Calculated properties

| Compound | System | Theory | Remark | Ground-state partial charge on Ir from Bader analysis [e] | net Bader charge of the core-ionized iridium atom, core-hole charge included [e] |
|---|---|---|---|---|---|
| clean Ir(111) | surface Ir atom (bonded to H and 9 Ir; level with the adsorbate-free surface's top heavy atom; one of 4 alike) beside reacted H2 (split into 2 × H (on Ir)), surface coverage 0.98 nm⁻² | r2SCAN on r2SCAN+rVV10 geometries | other products may be lower | -0.03 | -0.18 |